Computed values

| Formula | Space group | Functional | Volume [Å³ per atom] |
|---|---|---|---|
| VNbTaN3 | Amm2, no. 38 | DFT (PBEsol) | 9.9 |
| TaHfB2 | Amm2, no. 38 | DFT (r2SCAN) | 12.0 |